{"formula": "ordered Sr0.5Ca0.5H2", "sg": "#62", "xc": "r²SCAN", "mean electron effective mass [m_e]": 0.71}
{"formula": "ordered InSe0.75S0.25", "sg": "#31", "xc": "r2SCAN+rVV10", "mean electron effective mass [m_e]": 0.44}
{"formula": "Ac2N2Se", "sg": "#15", "xc": "r²SCAN", "mean electron effective mass [m_e]": 0.43}
{"formula": "CsTlI2", "sg": "P4/mmm", "xc": "r2SCAN+rVV10", "mean electron effective mass [m_e]": 0.44}
{"formula": "Li6O(PO4)Br", "sg": "F-43m", "xc": "r²SCAN", "mean electron effective mass [m_e]": 0.56}
{"formula": "Mg5MnSb4", "sg": "P3m1", "xc": "r2SCAN+rVV10", "mean electron effective mass [m_e]": 0.41}
{"formula": "C15H11ClN2O3", "sg": "#2", "xc": "r2SCAN+rVV10", "mean electron effective mass [m_e]": 8.50}
{"formula": "TiSn2Se6", "sg": "#12", "xc": "r2SCAN+rVV10", "mean electron effective mass [m_e]": 1.10}